Simulation summary

When SiH$_{3}$ adsorbed on the clean Ru(0001) surface (coverage 0.99 per nm², reacted: split into SiH (on Ru) and 2 × H (on Ru), 2 Si-H bonds opened) is calculated with r2SCAN+rVV10 (remark: this method missed its lab check; other products may be lower), the reactive adsorption energy from the gas (negative if exothermic) is -4.73 eV.

When atomic F adsorbed on amorphous SiO2 with 4.1 Si-CH3 per nm² (coverage 0.69 per nm², reacted: on 1 Si, CH3 came loose from the slab, and in the surface 1 Si-C bond opened) is calculated with RPBE-D3//r2SCAN+rVV10 (remark: not checked against measurements; one small patch, and a learned potential made the glass; other products may be lower), the reactive adsorption energy from the gas (negative if exothermic) is -3.04 eV.

We ran RPBE on HI on unpassivated RuAl(110) (coverage 1.00 per nm², reacted: split into I (on Ru) and H (on Ru), 1 I-H bond opened) (remark: the same calculation in r2SCAN+rVV10 missed its lab check; other products may be lower) and found that its reactive adsorption energy from the gas (negative if exothermic) is -2.23 eV.

We ran r2SCAN+rVV10 on SOCl$_{2}$ on the 2×1 reconstructed Si(100) surface terminated by one H per dimer atom (coverage 0.85 per nm², reacted: split into SOCl (on Si) and Cl (on Si), 1 S-Cl bond opened) (remark: not checked against measurements; other products may be lower) and found that its reactive adsorption energy from the gas (negative if exothermic) is -1.83 eV.

We ran ωB97M-V//r2SCAN+rVV10 on HCOOH adsorbed on bare rutile SnO2(110) (coverage 0.78 per nm², reacted: split into CHO2 (on Sn) and H (on O), 1 O-H bond opened) (remark: depends on the slab's thickness; other products may be lower) and found that its reactive adsorption energy from the gas (negative if exothermic) is -3.19 eV.

We ran RPBE-D3//r2SCAN+rVV10 on AlCl3 adsorbed on GaN(0001), with three F for every four top Ga atoms (coverage 0.95 per nm², reacted: split into AlCl2 (on F and Ga) and Cl (on Ga), 1 Al-Cl bond opened) (remark: not checked against measurements; the slab has an unscreened polarization field; counts from the monomer, though the vapour can be largely dimers; other products may be lower) and found that its reactive adsorption energy from the gas (negative if exothermic) is -3.27 eV.

We ran ωB97M-V//r2SCAN+rVV10 on bare m-ZrO$_{2}$(-111) with adsorbed SOCl$_{2}$ (coverage 0.75 per nm², reacted: split into SOCl (on O and Zr) and Cl (on Zr), 1 S-Cl bond opened) (remark: not checked against measurements; other products may be lower) and found that its reactive adsorption energy from the gas (negative if exothermic) is -3.40 eV.

When EtOH adsorbed on bare β-Si3N4(0001) (coverage 0.67 per nm², reacted: split into C2H5O (on Si) and H (on N), 1 O-H bond opened) is calculated with r2SCAN+rVV10 (remark: not checked against measurements; the surface is metastable, as it has a lower form; other products may be lower), the reactive adsorption energy from the gas (negative if exothermic) is -4.03 eV.